Crystal & Space group & Case & Functional & Share of the lattice thermal conductivity that is tunnelling between modes at 300 K by the Boltzmann equation in r2SCAN, with one element's mass changed [%] & Share of the heat-carrying phonons' scattering that is by four-phonon collisions at 300 K by the Boltzmann equation in r2SCAN, with one element's mass changed [%] & Free path beyond which half of the heat is carried at 300 K by the Boltzmann equation in r2SCAN, with one element's mass changed [nm] & Lattice thermal conductivity along a at 300 K by the Boltzmann equation in r2SCAN, with one element's mass changed [W/(m K)] & Lattice thermal conductivity along b at 300 K by the Boltzmann equation in r2SCAN, with one element's mass changed [W/(m K)] & Lattice thermal conductivity along c at 300 K by the Boltzmann equation in r2SCAN, with one element's mass changed [W/(m K)] \\
\hline
ScAlCO & R-3m & temperature: 300, mass of: O, mass: 160.0 & Boltzmann equation in r2SCAN, with O's mass set to 160 & 1.80 & 5.4 & 40.8 & 13.57 & 13.57 & 9.37 \\
CdMgP$_{4}$Sn$_{2}$ & I-4, tetragonal & temperature: 300, mass of: Cd, mass: 300.0 & Boltzmann equation in r2SCAN+rVV10, with Cd's mass set to 300 & 0.52 & 11.7 & 354.3 & 9.27 & 9.27 & 7.73 \\
kesterite-type Cu$_{2}$S$_{4}$SnZn & - & temperature: 300, grain: 20, mass of: S, mass: 27.0 & Boltzmann equation in r2SCAN, with S's mass set to 27 & 1.31 & 17.9 & 196.1 & 9.45 & 9.45 & 9.56 \\
spinel MgRh2O4 & Fd-3m & temperature: 300, mass of: Mg, mass: 65.4 & Boltzmann equation in r2SCAN, with Mg's mass set to 65.4 & 1.05 & 4.1 & 158.1 & 49.49 & 49.49 & 49.49 \\
niningerite (MgS) & - & temperature: 300, mass of: S, mass: 71.0 & Boltzmann equation in r2SCAN, with S's mass set to 71 & 0.72 & 18.1 & 55.4 & 16.48 & 16.48 & 16.48 \\
BaMgSb$_{2}$Sr & Cmc2$_{1}$, orthorhombic & temperature: 300, mass of: Sb, mass: 74.9 & Boltzmann equation in r2SCAN+rVV10, with Sb's mass set to 74.9 & 4.38 & 6.9 & 25.5 & 2.49 & 1.45 & 1.80 \\
Ga4GeSb2Te & I-42m & temperature: 300, mass of: Te, mass: 79.0 & Boltzmann equation in r2SCAN+rVV10, with Te's mass set to 79 & 0.73 & 11.0 & 132.4 & 13.52 & 13.52 & 12.07 \\
HfO$_{6}$Si$_{2}$ & C2/c, monoclinic & temperature: 300, mass of: Si, mass: 178.5 & Boltzmann equation in r2SCAN, with Si's mass set to 178.5 & 2.76 & 9.3 & 72.8 & 7.96 & 7.44 & 11.06 \\
CdIn$_{4}$P$_{4}$S & R3m, rhombohedral & temperature: 300, grain: 20, mass of: Cd, mass: 24.0 & Boltzmann equation in r2SCAN+rVV10, with Cd's mass set to 24 & 0.41 & 18.7 & 258.9 & 27.33 & 27.33 & 14.84 \\
Hg$_{2}$P$_{4}$SiSn & I-4, tetragonal & temperature: 300, mass of: Hg, mass: 24.3 & Boltzmann equation in r2SCAN, with Hg's mass set to 24.3 & 2.34 & 13.5 & 139.6 & 7.32 & 7.32 & 6.90 \\
Hf$_{3}$O$_{8}$Si & P-43m, cubic & temperature: 300, mass of: Hf, mass: 91.2 & Boltzmann equation in r2SCAN, with Hf's mass set to 91.2 & 7.86 & 8.6 & 15.0 & 6.33 & 6.33 & 6.33 \\
Cu$_{2}$GeS$_{2}$Te$_{2}$Zn & Pmn2$_{1}$, orthorhombic & temperature: 300, mass of: S, mass: 127.6 & Boltzmann equation in r2SCAN, with S's mass set to 127.6 & 2.49 & 11.2 & 98.0 & 5.61 & 4.04 & 6.07 \\
OSe$_{4}$Zn$_{5}$ & I-4m2, tetragonal & temperature: 300, mass of: O, mass: 79.0 & Boltzmann equation in r2SCAN, with O's mass set to 79 & 6.43 & 13.0 & 46.8 & 4.95 & 4.95 & 3.70 \\
HgMgSe$_{2}$ & I-42d, tetragonal & temperature: 300, grain: 20, mass of: Hg, mass: 65.4 & Boltzmann equation in r2SCAN, with Hg's mass set to 65.4 & 9.89 & 35.8 & 17.1 & 1.33 & 1.33 & 1.49 \\
K2NiF4-type Ba$_{2}$O$_{4}$Sn & - & temperature: 300, mass of: Ba, mass: 87.6 & Boltzmann equation in r2SCAN, with Ba's mass set to 87.6 & 3.25 & 8.9 & 39.1 & 7.47 & 7.47 & 5.36 \\
AlCu$_{2}$InS$_{4}$ & I-42m, tetragonal & temperature: 300, mass of: Al, mass: 69.7 & Boltzmann equation in r2SCAN, with Al's mass set to 69.7 & 1.46 & 16.8 & 157.0 & 8.36 & 8.36 & 6.81 \\
Mg$_{4}$Se$_{5}$Zn & R3m, rhombohedral & temperature: 300, mass of: Se, mass: 127.6 & Boltzmann equation in r2SCAN+rVV10, with Se's mass set to 127.6 & 1.08 & 14.4 & 61.0 & 13.88 & 13.88 & 11.25 \\
LuInO3 & Ibca & temperature: 300, mass of: In, mass: 175.0 & Boltzmann equation in r2SCAN, with In's mass set to 175 & 6.57 & 3.3 & 120.7 & 10.95 & 10.45 & 10.17 \\
NaAgGa2O4 & I-4 & temperature: 300, mass of: Ag, mass: 23.0 & Boltzmann equation in r2SCAN, with Ag's mass set to 23 & 6.38 & 13.7 & 27.9 & 5.95 & 5.95 & 5.51 \\
Al$_{10}$MgO$_{16}$ & R3m, rhombohedral & temperature: 300, grain: 20, mass of: Al, mass: 69.7 & Boltzmann equation in r2SCAN, with Al's mass set to 69.7 & 5.49 & 2.5 & 134.1 & 20.41 & 20.41 & 21.41 \\
NdYI3 & C2/m & temperature: 300, mass of: I, mass: 35.5 & Boltzmann equation in r2SCAN+rVV10, with I's mass set to 35.5 & 2.96 & 5.6 & 34.0 & 1.03 & 5.33 & 1.47 \\
Hg$_{2}$MgSe$_{3}$ & Imm2, orthorhombic & temperature: 300, mass of: Mg, mass: 200.6 & Boltzmann equation in r2SCAN+rVV10, with Mg's mass set to 200.6 & 16.42 & 44.5 & 5.8 & 0.71 & 0.54 & 0.64 \\
double perovskite GeLa$_{2}$MgO$_{6}$ & - & temperature: 300, mass of: Ge, mass: 24.3 & Boltzmann equation in r2SCAN, with Ge's mass set to 24.3 & 13.63 & 16.3 & 2.8 & 3.29 & 3.29 & 4.16 \\
LaZnPO & P4/nmm & temperature: 300, mass of: P, mass: 74.9 & Boltzmann equation in r2SCAN, with P's mass set to 74.9 & 1.88 & 7.1 & 18.6 & 8.88 & 8.88 & 3.61 \\
kesterite Ag$_{2}$GeS$_{4}$Zn & I-4, tetragonal & temperature: 300, mass of: Ag, mass: 24.3 & Boltzmann equation in r2SCAN, with Ag's mass set to 24.3 & 13.61 & 27.1 & 12.9 & 1.60 & 1.60 & 1.52 \\
Dy$_{2}$S$_{5}$Zr & Pnma, orthorhombic & temperature: 300, mass of: Zr, mass: 178.5 & Boltzmann equation in r2SCAN, with Zr's mass set to 178.5 & 8.57 & 3.4 & 42.9 & 2.53 & 3.39 & 3.37 \\
Ga2CS & I-42d & temperature: 300, mass of: Ga, mass: 27.0 & Boltzmann equation in r2SCAN, with Ga's mass set to 27 & 0.59 & 5.6 & 138.4 & 41.52 & 41.52 & 50.92 \\
BeCu$_{2}$GeTe$_{4}$ & I-4, tetragonal & temperature: 300, mass of: Te, mass: 79.0 & Boltzmann equation in r2SCAN, with Te's mass set to 79 & 0.75 & 10.8 & 148.6 & 9.71 & 9.71 & 9.74 \\
InLiO$_{6}$Si$_{2}$ clinopyroxene & - & temperature: 300, mass of: Li, mass: 23.0 & Boltzmann equation in r2SCAN, with Li's mass set to 23 & 8.07 & 9.5 & 38.0 & 5.02 & 5.55 & 9.27 \\
O$_{4}$Sn$_{2}$Ti & P4$_{2}$/mbc, tetragonal & temperature: 300, mass of: Sn, mass: 5.2 & Boltzmann equation in r2SCAN, with Sn's mass set to 5.2 & 13.38 & 18.5 & 28.0 & 3.65 & 3.65 & 8.72 \\
GaInSe$_{4}$Zn & I-4, tetragonal & temperature: 300, mass of: Zn, mass: 300.0 & Boltzmann equation in r2SCAN+rVV10, with Zn's mass set to 300 & 0.97 & 7.6 & 149.1 & 4.56 & 4.56 & 4.24 \\
AsCdP & Pna2$_{1}$, orthorhombic & temperature: 300, mass of: Cd, mass: 65.4 & Boltzmann equation in r2SCAN, with Cd's mass set to 65.4 & 0.95 & 9.1 & 199.6 & 7.65 & 8.33 & 8.85 \\